DFT results

- MnBr2 (manganese bromide) [P-3m1, trigonal]: r2SCAN+U+rVV10 (remark: or more) heaviest principal electron mass 50 mₑ, hole effective mass in the heaviest direction 50 mₑ
- Li2O2 (lithium peroxide) [Immm, orthorhombic]: r2SCAN ρ 2.33 g/cc, cohesive energy 3.70 eV per atom [observed: Li2O2 (P63/mmc): density 2.3 g/cm³]
- V2LiO5F [Cm, monoclinic]: HSE06 computed energy band gap 3.10 eV
- WNb2CaSe6 [P-62m, hexagonal]: r2SCAN cell volume per atom 23.4 A^3/atom
- Dy2Sc3S6 [C2/m]: r2SCAN minimum plasma energy ħω_p over all directions 3.84 eV, largest principal plasma frequency 4.63 eV, rms electron velocity at the Fermi level 5.86 10⁵ m/s, ρ_0λ 16.6 10⁻¹⁶ Ω m², best-axis ρλ product 14.0 10⁻¹⁶ Ω m², resistivity × electron MFP, worst axis 20.0 10⁻¹⁶ Ω m²
- BaPb2HfO6 [R3]: HSE06 cell volume per atom 14.9 A^3/atom
- V2ScCs3O8 [P-3m1, trigonal]: r2SCAN (remark: without LO-TO splitting) maximum zone-center phonon frequency (no LO-TO splitting) 920 1/cm
- AgSbP2S6 [P21, monoclinic]: r2SCAN optical dielectric constant 6.60, min. optical phonon freq. (Γ point) 36 1/cm, highest phonon frequency at Γ with the non-analytical term correction 646 1/cm